Compound	Space group	System	Theory	Result	experiment
TiTaAl6	Cmmm	-	PBE	density of states within about 0.2 eV of the Fermi level 0.299 states/eV per atom	-
CrBr2	P-3m1	-	LDA	density of states within about 0.2 eV of the Fermi level 1.248 states/eV per atom; mean Fermi velocity 1.391 10⁵ m/s; spin polarisation near the Fermi level 100 %; largest spin moment on one atom 4.061 μB	-
LaSi	Cmcm, #63	-	optB88-vdW	density of states within about 0.2 eV of the Fermi level 0.910 states/eV per atom; mean Fermi velocity 3.062 10⁵ m/s	-
MoRuN2	Pnnm, #58	-	r2SCAN	density of states within about 0.2 eV of the Fermi level 0.720 states/eV per atom	-
CaN2	I4/mmm	-	PBE	density of states within about 0.2 eV of the Fermi level 0.459 states/eV per atom; mean Fermi velocity 5.320 10⁵ m/s	-
ScP	P63/mmc, #194	using the TiP cell parameters	PBE	density of states within about 0.2 eV of the Fermi level 0.161 states/eV per atom	-
V8CN	P4/mmm, #123	at p = 9 GPa	LDA	density of states within about 0.2 eV of the Fermi level 1.241 states/eV per atom	-
Cu2Mn2PAs	P4mm	-	LDA	density of states within about 0.2 eV of the Fermi level 0.390 states/eV per atom; largest spin moment on one atom 2.523 μB	-
HfWO4	Cmmm, #65	using the HfZrO4 cell parameters	LDA	density of states within about 0.2 eV of the Fermi level 0.887 states/eV per atom	-
CsCl-type LaHg	-	-1.5% isotropic strain within the (001) plane	PBEsol	density of states within about 0.2 eV of the Fermi level 1.349 states/eV per atom; mean Fermi velocity 3.523 10⁵ m/s; energy relative to the unstrained cell 2.029 meV/atom; mean in-plane stress, positive in tension -0.695 GPa	-
Ag3In3PbSb	Pm, #6	-	r2SCAN	density of states within about 0.2 eV of the Fermi level 0.379 states/eV per atom	-
high-temperature hexagonal CsCuCl3	-	at p = 1.5 GPa	PBE	density of states within about 0.2 eV of the Fermi level 0.744 states/eV per atom; spin polarisation near the Fermi level -95.97 %; largest spin moment on one atom 0.527 μB	CsCuCl3 (phase not stated) at ambient pressure: ordered moment 0.58 μB (for Cu, 4.2 K, neutron diffraction)